Simulation summary

PET-OMat-S (machine-learned potential) run on Si₅C₃SnGe (Cm, monoclinic) (remark: doubtful: the cell and its end members may not have kept one structure) finished: Si₅C₃Ge₂–Si₅C₃Sn₂ mixing energy (Cm endmembers as reference) = 27.91 meV per atom